Computed values

optB88-vdW//rev-vdW-DF2 gives Ru(C6H6)(chd) adsorbed on Ru(10-15) precovered with 1.2 chd per nm² (1.69 nm² cell, chd: 1,3-cyclohexadiene) (remark: the same calculation in rev-vdW-DF2 missed its lab check on clean surfaces; an adsorbate's ring lies on the surface, and has nearly left its metal; an adsorbed state may be short-lived) a change in adsorption energy relative to the clean surface (positive = weaker binding) of 0.72 eV.

RPBE//rev-vdW-DF2 gives adsorbed N atom on the (110) surface of Mo precovered with 1.7 C6H5C2H5 per nm² (1.75 nm² cell, PhEt: ethylbenzene) (remark: the same calculation in rev-vdW-DF2 missed its lab check on clean surfaces; the search may have missed a lower arrangement of the layer; the clean surface's cell may differ in width) a change in adsorption energy relative to the clean surface (positive = weaker binding) of -0.04 eV.